First-principles data

crystal; case; functional; molar reaction entropy Δ_rS at T = 298 K and p = 1 bar [J/(mol K)]; zero-point energy correction to the reaction enthalpy [kJ/mol]
AlF3 + CH3CH(CH3)OH → Al(CH3CH(CH3)O)F2 + HF (protonolysis, gas phase); -; ωB97X-D3(BJ); -20.8; -6.2
gas-phase abstraction Cu(iPr-amd) + OH → Cu(CH3CH(CH2)NC(CH3)NCH(CH3)CH3) + H2O; iPr-amd: N,N'-diisopropylacetamidinate; ωB97X-D3(BJ); -5.6; 0.3
addition channel of the gas-phase MoOCl3 + SiH4 reaction leading to MoH(SiH3O)Cl3; -; ωB97X-D3(BJ); -130.7; 9.5
the gas-phase oxidative addition RhCl(PF3) + CH4 → RhH(CH3)Cl(PF3); -; ωB97X-D3(BJ); -138.3; 2.2